Computed values

crystal; space group; method; plasma frequency [eV]; rms Fermi velocity [×10⁵ m/s]; resistivity times mean free path [×10⁻¹⁶ Ω m²]; lowest plasma frequency [eV]; highest plasma frequency [eV]; resistivity times mean free path along best axis [×10⁻¹⁶ Ω m²]
Y2RhPtIn4; #38; r²SCAN; 4.02; 5.10; 16.5; 3.77; 4.30; 15.3
SrPt3Ge; #107; r²SCAN; 2.83; 4.69; 33.2; 2.81; 2.84; 30.2
Zr3MoRh2; #164; r²SCAN; 3.55; 3.89; 17.1; 3.25; 3.69; 15.8
Ca3Ni4Si4N3; #139; r²SCAN; 2.66; 3.75; 29.4; 1.41; 3.11; 22.3
Rh2Zn2Ga; #127; r²SCAN; 4.75; 6.54; 15.6; 2.82; 7.19; 7.18
HfZr2Ni2; #127; r²SCAN; 2.68; 2.11; 15.7; 2.15; 3.51; 9.11
ScTi3; #25; r²SCAN; 2.66; 2.72; 20.3; 2.28; 2.90; 17.4
Ta4V2Ga3C3; #15; r²SCAN; 3.68; 3.74; 14.8; 2.14; 4.31; 11.3
LaRh2GaSb; P4/nmm; r²SCAN; 3.47; 3.32; 14.6; 2.88; 3.74; 12.4
Sr2RhZn3; Pmm2; r²SCAN; 4.58; 6.68; 16.6; 4.09; 5.21; 13.0
BaSr2BiO6; #14; r²SCAN; 0.62; 1.04; 149; 0.53; 0.67; 125
Ba2Au3Ga; #69; r²SCAN; 3.22; 4.02; 21.8; 2.43; 3.83; 16.8
Au11In9; #12; r²SCAN; 5.54; 9.36; 15.7; 4.96; 6.23; 12.9
ordered BaAu2Ga1.5Al0.5; #115; r²SCAN; 4.28; 5.49; 15.9; 3.53; 4.61; 12.6
Rh3Cu5; #65; r²SCAN; 4.77; 3.57; 9.62; 4.51; 5.09; 8.40
FeNiPt2; P4/mmm; r²SCAN; 6.14; 6.06; 9.82; 6.11; 6.16; 9.76
Sr2CuGa; #11; r²SCAN; 2.25; 3.40; 38.8; 1.19; 3.38; 19.4
Ca2PtAu2; #12; r²SCAN; 3.71; 6.66; 25.1; 3.17; 4.40; 18.8
CrAl3; #12; r²SCAN; 2.59; 3.20; 25.7; 1.79; 3.48; 15.3
YMg2Ag2Sn2; #166; r²SCAN; 4.41; 7.82; 21.8; 4.36; 4.43; 20.5
Cu2RhSe4; #10; r²SCAN; 2.76; 3.34; 23.2; 2.37; 3.09; 19.1
Ta3Mn2; #123; r²SCAN; 4.21; 5.48; 15.8; 3.08; 4.67; 13.0
MnRhAs2; #26; r²SCAN; 2.54; 3.00; 24.9; 2.06; 3.12; 17.5
Ti11Co4Pd9; #65; r²SCAN; 2.26; 1.97; 21.1; 2.05; 2.50; 18.1
Ti5In2C3; #166; r²SCAN; 3.30; 4.56; 21.6; 1.31; 3.93; 15.3
BaCa2MgCu; P4/mmm; r²SCAN; 2.77; 3.69; 26.4; 2.75; 2.80; 22.7
Ca3Rh2Ga9; Immm; r²SCAN; 3.45; 4.30; 19.5; 2.70; 3.90; 15.8
YRh2Sb2; #129; r²SCAN; 3.90; 5.22; 17.7; 3.60; 4.04; 16.3
NbNi2Ir; #59; r²SCAN; 2.41; 2.73; 26.2; 2.38; 2.42; 26.0
MnRu2Zn; #123; r²SCAN; 4.70; 5.10; 12.5; 2.52; 5.47; 9.54
LaAuGe; #187; r²SCAN; 2.93; 3.45; 25.0; 2.58; 3.10; 20.4
YZn4; #139; r²SCAN; 6.34; 7.62; 9.77; 6.28; 6.38; 9.47